Simulation summary

ωB97M-V//ωB97X-D3(BJ) run on the gas-phase dissociation MoCl2(OEt)⁻ → MoCl2 + OEt⁻ (remark: not checked against measurements) finished: dissociation energy at 0 K = 3.98 eV